corundum (aluminium oxide), carbon at the oxygen position (C_O), net spin 1 μB at charge +5 and 0 μB at charge +4, in a metastable form at charge +4; HSE (remark: it has rearranged away from the named sites; one charge is never the lowest (negative U); the same atoms are lower as another defect; an unsure charge correction; such values missed their lab check); spectral width of the emission at T = 0 K (e⁻ capture, initial q = +5): 0.85 eV
beta-carborundum, gold at the silicon position (Au_Si), net spin 1 μB at charge +2 and 2 μB at charge +1; HISS (remark: such values missed their lab check); spectral width of the emission at T = 0 K (e⁻ capture, initial q = +2): 0.32 eV
monoclinic hafnium dioxide, titanium–nitrogen complex (Ti_Hf–N_i), net spin 0 μB at charge +3 and 1 μB at charge +2, in a metastable form at charge +2; HSE (remark: it has rearranged away from the named sites; such values missed their lab check); spectral width of the emission at T = 0 K (e⁻ capture, initial q = +3): 0.56 eV
aluminium nitride (AlN), magnesium at the aluminum position (Mg_Al), net spin 1 μB at charge 0 and 0 μB at charge -1; HISS (remark: such values missed their lab check); spectral width of the emission at T = 0 K (e⁻ capture, initial q = 0): 0.64 eV